crystal & case & functional & remark & chain tilt with respect to the substrate normal [deg] \\
\hline
(111) face of bare aluminum & ordered monolayer of the thiol C6H6S (R-SH → RS* + ½ H2, R = phenyl), 3.63 molecules per square nanometre, with 1 in the computational cell & rev-vdW-DF2 & this kind of calculation missed its lab check; such tilts were far too large & 42 \\